First-principles data

1. AgBr₆Rb₂Sc (P4/mmm), ordered P4/mmm structure with 33% unlike-atom pairs: PBEsol (remark: doubtful: it includes the strain energy of another functional's geometry) energy relative to the Fm-3m order 41.85 meV/atom
2. Ca₆GeO₂Sn (P4/mmm), ordered P4/mmm structure with 67% unlike-atom pairs: PBE+D3 (remark: doubtful: it includes the strain energy of another functional's geometry) energy relative to the Fm-3m order -1.625 meV/atom
3. Cl₆Cs₂LiSb (P4/mmm), ordered P4/mmm structure with 33% unlike-atom pairs: PBE (remark: doubtful: it includes the strain energy of another functional's geometry) energy relative to the Fm-3m order 55.38 meV/atom
4. InMnNi₂ (P4₂/mmc): PBEsol (remark: doubtful: it includes the strain energy of another functional's geometry) energy relative to the Fm-3m order 45.65 meV/atom
5. ScPb2SbO6 (P4/mmm), P4/mmm order with 67% unlike pairs: PBE energy relative to the Fm-3m order 38.69 meV/atom
6. Ru2CoSn (P4/mmm): SevenNet-l3i5 (machine-learned potential) energy relative to the Fm-3m order 20.80 meV/atom
7. Ba₂O₆SnZr (P4/mmm), ordered P4/mmm structure with 33% unlike-atom pairs: BLYP energy relative to the Fm-3m order 16.49 meV/atom
8. HfO₆Sr₂Ti (P4/mmm), ordered P4/mmm structure with 33% unlike-atom pairs: PBE (remark: doubtful: it includes the strain energy of another functional's geometry) energy relative to the Fm-3m order 14.03 meV/atom